RPBE gives the (001) surface of Ho2Pt in Pnma a RPBE adsorption energy of N of -2.07 eV, a N₂ adsorption energy (RPBE) of -1.36 eV and a RPBE-calculated ΔE_ads(N) − ΔE_ads(N₂) of -0.72 eV.